r2SCAN ΔSCF on r2SCAN+rVV10 geometries predicts that a surface In atom (bonded to 5 O; 1.5 Å below the adsorbate-free surface's top heavy atom) beside reacted Hf(NEtMe)4 (turned into C12H33HfN4 (with H from the slab, on O)) on hydroxylated bixbyite In2O3(111) surface with 3.4 bridging OH groups per nm² (adsorbed at an areal density of 0.56/nm²) (remark: its lab check passed, but had no case like this; other products may be lower) has an initial-state term of ΔE_B(In 3d5/2) relative to the substrate line of 0.49 eV.